Calculated properties

r2SCAN+D3(BJ)-ATM predicts that monoclinic PtTe6V2 (space group C2/m) has a calculated electronic band gap of 0.0 eV.

r2SCAN+D4 gives a two-dimensional (2D) nanosheet of monoclinic SbSe2 (space group C2/m) (4L) a calculated electronic band gap of 1.0 eV.

WC predicts that monoclinic yttrium(III) selenide (Y2Se3) (space group C2/c) has a calculated electronic band gap of 1.3 eV.

HSE12s gives cubic ordered RbMg0.5Cd0.5F3 (space group Fm-3m) a calculated electronic band gap of 7.8 eV.

sX-LDA predicts that gahnite (zinc aluminate) has a calculated electronic band gap of 5.9 eV.

r2SCAN+rVV10 predicts that the (110) tetragonal CrCu8 surface (space group I4/mmm) (slab thickness = 10.8 Å) has a calculated electronic band gap of 0.0 eV.

HSE06 predicts that the (0001) rhombohedral MoPd2 surface (space group R-3m) (slab thickness = 6.7 Å) has a calculated electronic band gap of 0.0 eV.

HISS predicts that the (110) surface of BaScAuS3 (space group Cmcm) (11.3 Å film) has a calculated electronic band gap of 2.8 eV.